Simulation summary

According to r²SCAN, Ta₂YbB₆ (space group P6/mmm) has a NN B–B separation of 1.79 Å, a NN Ta–B separation of 2.42 Å and a NN Yb–B separation of 2.63 Å.